Calculated properties

At the r2SCAN ΔSCF level, a palladium substitutional on zirconium (Pd_{Zr}) in baddeleyite (ZrO₂) (charge -2, atom: Zr with 7 O at 1.96 to 2.30 Å, 4.1 Å from the defect) (remark: such values missed their lab check, which had only other elements) shows a Zr 3d core-level shift (CLS) referenced to the ideal bulk crystal of -0.67 eV, a Zr 3d initial-state CLS vs. defect-free bulk of -0.64 eV and a screening contribution to the Zr 3d binding-energy shift with respect to the pristine crystal of -0.03 eV.